| Formula | Symmetry | System | Method | Remark | Result | experiment |
|---|---|---|---|---|---|---|
| SiS | Imma | - | r2SCAN+D3(BJ) | - | atomic volume 23.6 Å³/atom | - |
| Sr2LaFe3O9 | P-3m1, trigonal | - | DFT (r2SCAN) | - | density of states within about 0.4 eV of the Fermi energy 0.213 states/eV per atom; spin polarization near the Fermi level -10.53 %; highest spin magnetic moment among all atomic sites 3.411 Bohr magnetons | Sr2LaFe3O9 (phase not stated): ordered moment 2.8 μB (for Fe, Fe5+ site, charge-ordered state, approximate, neutron diffraction) |
| H3SeBr | R3m, rhombohedral | - | PBEsol+D3 | doubtful: it relaxed to a cell whose proportions differ from the given one's by over 8% | elastic stiffness constant C44 11.78 GPa; Poisson's ratio (Hill) 0.314 | - |
| β-PtO2 | - | (100) surface plane, slab thickness = 8.9 Å | DFT (LDA) | doubtful: it includes the strain energy of another functional's geometry | surface energy per unit area 2.15 J/m² | - |
| In3GaAl2As6 | Cm, monoclinic | germanium incorporated on the indium sublattice (GeIn) (site 2 of 3), 1 of 9 replaced | AM05 | doubtful: it includes the strain energy of another functional's geometry | substitution energy 1.04 eV | - |
| Ba2P | Fd-3m, cubic | - | DFT (PBEsol) | - | aggregate compressional wave velocity VP 2.600 km s⁻¹; transverse sound velocity vt of the polycrystalline aggregate 1.394 km s⁻¹; Debye temperature from elastic wave velocities 128.5 K | - |
| TaW4Mo | P21/m | - | DFT (PBEsol) | - | density of states within about 0.4 eV of the Fermi energy 0.429 states/eV per atom; Hill shear modulus 140.9 GPa; Hill-averaged Young's modulus 364.9 GPa; Poisson's ratio (Hill) 0.295; aggregate compressional wave velocity VP 5.245 km s⁻¹; transverse sound velocity vt of the polycrystalline aggregate 2.827 km s⁻¹ | - |
| SrCuCrS3 | P2_1/m, monoclinic | fluorine incorporated on the sulfur sublattice (FS) (next to 3 Cr), 8.33% F substitution | hybrid DFT (HSE06) | - | computed maximum gap around the Fermi energy 0.700 eV; computed electronic gap between occupied and empty levels 0.367 eV; total spin magnetic moment of the cell 13 Bohr magnetons; highest spin magnetic moment among all atomic sites 3.317 Bohr magnetons | - |